CH2CH(CH2)O* → CH2CHCH2* + O* on Mo(111)
functional: r2SCAN+rVV10//rev-vdW-DF2
remark: the same calculation in rev-vdW-DF2 missed its lab check
E_a from the adsorbed reactant: 0.44 eV

the reaction NH3* → NH2* + H* on Si-terminated NiSi2(111)
functional: optB88-vdW//rev-vdW-DF2
remark: the same calculation in rev-vdW-DF2 missed its lab check
E_a from the adsorbed reactant: 0.84 eV
E_TS − E(gas-phase reactant): 0.09 eV

the reaction RuCl(CO)* → RuCl* + CO* on Al-terminated RuAl(100) precovered with 5.6 C per nm², 1.07 nm² cell
functional: optB88-vdW//rev-vdW-DF2
remark: the same calculation in rev-vdW-DF2 missed its lab check on clean surfaces' barriers; the surface itself rearranges; the layer rearranges into a higher form than its reference, and a lower one may exist; the barrier may be too high, as the path starts above the reactants' lowest state; the barrier may be too low, as DFT didn't follow the whole path
E_a from the adsorbed reactant: 1.50 eV
E_a of the reverse step, with the products adsorbed apart as the reference: 1.22 eV

the reaction CH3CH2OH* → CH3CH2O* + H* on Rh(111)
functional: RPBE//rev-vdW-DF2
E_a from the adsorbed reactant: 0.95 eV
E_TS − E(gas-phase reactant): 1.00 eV

CH2NC(CH3)NC* → CHNC(CH3)NC* + H* on Ru(0001)
functional: RPBE//rev-vdW-DF2
E_a from the adsorbed reactant: 0.36 eV

reaction CuCl* → Cu* + Cl* on Al-terminated θ-CuAl2(001) precovered with 15.7 Al per nm², 1.46 nm² of surface per periodic cell
functional: r2SCAN+rVV10//rev-vdW-DF2
remark: the same calculation in rev-vdW-DF2 missed its lab check on clean surfaces' barriers; the surface itself rearranges; an adsorbed state may be short-lived; it may split as it lands
E_a from the adsorbed reactant: 0.01 eV

the reaction Me-amd* → CH3NC(CH3)NCH2* + H* on Ir(111), Me-amd: N,N'-dimethylacetamidinate
functional: RPBE//rev-vdW-DF2
E_a from the adsorbed reactant: 0.92 eV

detachment of CH2CCH2 from surface-bound Co(CH2CCH2), with both CH2CCH2 and Co staying adsorbed, on Co(0001)
functional: optB88-vdW//rev-vdW-DF2
remark: the same calculation in rev-vdW-DF2 missed its lab check; the program warned about an electronic state
E_a from the adsorbed reactant: 0.37 eV